Compound & Theory & Shortest film–substrate distance [Å] & Interface dipole potential [eV] \\
\hline
hexagonal TaS2(0001)/cubic LiI(100) stack & r²SCAN+rVV10 & 3.66 & 0.315 \\
P63/mmc Sr(0001) on P213 FeSi(100) & r²SCAN+rVV10 & 2.83 & -1.88 \\